Computed values

Formula  Case  Theory  Remark  E_B(Ti 2p3/2) (E_F = 0, calibrated to one experimental line) [eV]
clean TiN(100)  surface Ti atom (bonded to 5 N, and to O of the adsorbate; 0.1 Å below the adsorbate-free surface's top heavy atom; one of 2 alike) beside intact adsorbed RuCpEt(CO)2, surface coverage 0.86 nm⁻²  RPBE ΔSCF on r²SCAN+rVV10 geometries  its lab check passed, but had no case like this; its calibration, in a metal, may not carry over  454.95